First-principles data

Ge3Si3N8 in Cc, monoclinic by PBE (remark: doubtful) -> harmonic mean of the directional hole effective masses 1.516 m_e
HfAl2PbO6 in P4/mmm, tetragonal, at 6 GPa by PBE (remark: doubtful) -> harmonic mean of the directional hole effective masses 0.475 m_e